Compound  Space group  Case  Theory  Remark  E_surf [J m⁻²]
Zn4O3S(100)  I-42m, no. 121  11.9 Å thick film  BLYP  doubtful: it includes the strain energy of another functional's geometry  1.55
TiNb2C(10-10)  P63/mmc, no. 194  8.0 Å thick film  GGA-PBEsol  -  2.75
SnTe3(001)  P4/nmm, no. 129  12.9 Å thick film  PET-OMAD-S (machine-learned potential)  -  0.12
Rb2IrO2F4  C2/m  (110) surface, 5.2 Å film  DFT-LDA  doubtful: it includes the strain energy of another functional's geometry  0.38
NbIr(001)  P21/m, no. 11  19.5 Å thick film  HSE  doubtful: it includes the strain energy of another functional's geometry  2.40
Sc2Pd3Sn2(11-20)  R3m, no. 160  11.3 Å thick film  r2SCAN+SOC  doubtful: it includes the strain energy of another functional's geometry  1.27
Ti2Ni2GeSi(110)  Pmc21, no. 26  9.7 Å thick film  BEEF-vdW  doubtful: it includes the strain energy of another functional's geometry  2.51
Hf3Nb2C3N2(110)  I4/mmm, no. 139  9.0 Å thick film  HSEsol  doubtful: it includes the strain energy of another functional's geometry  1.75